Calculated properties

With HSE06 on r2SCAN geometries, we obtain for an O atom (bonded to 1 In and 2 Ga; 3.66 Å from the defect) at interstitial H (charge -1; as a hydroxyl; nearest metals Zn at 2.4 Å, In at 2.7 Å, Zn at 2.8 Å, In at 2.9 Å and In at 2.9 Å) in a-InGaZnO₄ (low density, 5.24 g/cc) (remark: such values missed their lab check; a learned potential made the glass; it may ionize in a larger cell; metals trap two of the electrons, and in HSE06 such forms are almost never as stable as charge +1) a quadrupole coupling C_Q of ¹⁷O of 6.16 MHz.

With r2SCAN with semicore states, we obtain for an O atom (bonded to 3 Zn at 1.85 to 1.94 Å) in amorphous oxide with a metal composition of In:Ga:Zn = 1:3:6 (pristine structure from quench run 3) (remark: such values missed their lab check; a learned potential made the glass) a quadrupole coupling C_Q of ¹⁷O of 4.73 MHz.

With r2SCAN with semicore states, we obtain for an O atom (bonded to 3 In at 2.08 to 2.17 Å) in amorphous In-Zn oxide (In:Zn = 1:5) (defect-free, quenched sample 1) (remark: such values missed their lab check; a learned potential made the glass) a quadrupole coupling C_Q of ¹⁷O of 3.38 MHz.

With DFT (r2SCAN), we obtain for an O atom (bonded to 1 Ga and 3 Zn; 3.40 Å from the defect) at interstitial H (charge +1; as a hydroxyl; nearest metals Zn at 2.3 Å, Zn at 2.4 Å, Zn at 2.5 Å, Zn at 2.7 Å and Zn at 3.0 Å) in amorphous Ga-Zn oxide (Ga:Zn = 1:5) (remark: such values missed their lab check; a learned potential made the glass) a quadrupole coupling C_Q of ¹⁷O of -3.89 MHz and a field-gradient asymmetry η of 0.31.

With LAK on r2SCAN geometries, we obtain for an O atom (bonded to 3 Ga; 3.09 Å from the defect) (the higher in coupling of 2 such) at an O vacancy (charge +2; the missing O was bonded to 3 Ga; nearest metals Ga at 2.6 Å, Ga at 2.8 Å, Ga at 2.8 Å, Ga at 3.0 Å and Ga at 3.2 Å) in amorphous Ga2O3 (remark: such values missed their lab check; a learned potential made the glass) a quadrupole coupling C_Q of ¹⁷O of 6.79 MHz.

With DFT (r2SCAN), we obtain for an O atom (bonded to 3 In; 2.76 Å from the defect) at interstitial H (charge -1; as H on metal; nearest metals In at 1.9 Å, Ga at 2.4 Å, In at 2.6 Å, Ga at 2.9 Å and In at 3.0 Å) in amorphous indium-gallium oxide (2:1 In:Ga) (remark: such values missed their lab check; a learned potential made the glass; usually not the lowest form at this charge) a quadrupole coupling C_Q of ¹⁷O of 4.08 MHz and a field-gradient asymmetry η of 0.77.

Calculations on an O atom (bonded to 2 In and 2 Ga at 1.95 to 2.28 Å) in amorphous In-Ga-Zn oxide (In:Ga:Zn = 4:1:1) (defect-free, quenched sample 1) with LAK on r2SCAN geometries (remark: such values missed their lab check; a learned potential made the glass) yield a quadrupole coupling C_Q of ¹⁷O of 1.93 MHz.

Calculations on an O atom (bonded to 1 In and 3 Ga; 3.06 Å from the defect) at an O vacancy (charge 0; the missing O was bonded to 2 Ga and 1 Zn; nearest metals Zn at 1.5 Å, Ga at 1.6 Å, Ga at 2.3 Å, Ga at 2.5 Å and Ga at 3.4 Å) in amorphous In-Ga-Zn oxide (In:Ga:Zn = 2:1:1) with DFT (r2SCAN) (remark: such values missed their lab check; a learned potential made the glass) yield a quadrupole coupling C_Q of ¹⁷O of -1.70 MHz and a field-gradient asymmetry η of 0.81.